Simulation summary

Ti4VGa3 in I4/mmm, Cd_Ga defect (8-fold site), 1 in every 12 substituted / r2SCAN+SOC / substitution energy: 1.68 eV
MgLa2Zn in P4/mmm, (110) surface, film thickness 10.7 Å / HISS (remark: doubtful: it includes the strain energy of another functional's geometry) / surface energy: 0.84 J/m2
Si8CGe7 in Pmm2 / r2SCAN+rVV10 / computed gap between filled and empty levels: 0.000 eV
Sr2CaAsPO8 in R3m / PBEsol / computed band gap: 4.34 eV
IrRh2Ni2Al5 in R3m, (11-20) surface, film thickness 6.2 Å / PBEsol / work function: 4.94 eV
BiNbO4 in P-1, Si substituting for Bi (6-fold site), 1 in 4 / HSE06 / lattice constant a: 5.454 Å / lattice constant b: 7.665 Å / lattice constant c: 8.088 Å / mean distance from the doped site to its 6 nearest neighbours: 2.356 Å / change in volume per atom: 0.216 %
CrSnO4 in I-4m2, (100) surface, film thickness 5.7 Å / r2SCAN / electron affinity: 5.43 eV
LaY3Ag4O4 in I4mm / r2SCAN / density of states within about 0.4 eV of the Fermi level: 0.203 states/eV per atom / energy of mixing from LaAgO and YAgO in the P4/nmm structure: 6.02 meV/atom
Cu4MoSO10 in Cm / r2SCAN / density: 4.446 g/cm³ / mean distance to the nearest neighbour: 1.727 Å / lattice constant a: 9.373 Å / lattice constant b: 6.424 Å / lattice constant c: 7.903 Å / β of the conventional cell: 121.7 °
Ba3Mg2Al7 in R-3m, Cd_Al defect (6-fold site), 1 in every 28 substituted / PBEsol / density of states within about 0.4 eV of the Fermi level: 0.472 states/eV per atom
MoTe2 in P63mc, 2D sheet, layer count 2 / HISS / ionization energy: 5.33 eV; vs lab value: MoTe2 (P63/mmc): ionisation energy = 4.9 eV ((0001) face, photoemission)
Ti5Pt3 in Cmmm / vdW-DF3-opt2 / density of states within about 0.4 eV of the Fermi level: 1.309 states/eV per atom
Zr4NiBi2 in I4/mcm, (101) surface, film thickness 11.5 Å / vdW-DF3-opt2 / work function: 3.75 eV
Ti4Ga5Sn in P4/m, Hg_Ga defect (next to 5 Ga, 1 Sn and 6 Ti), 1 in every 15 substituted / r2SCAN+SOC / density of states within about 0.4 eV of the Fermi level: 0.507 states/eV per atom
PtIn5 in I4/mcm / r2SCAN / density of states within about 0.4 eV of the Fermi level: 0.249 states/eV per atom
AuIn2Sn2Sb in R-3m, (10-10) surface, film thickness 9.2 Å / WC / density of states within about 0.2 eV of the Fermi level: 0.413 states/eV per atom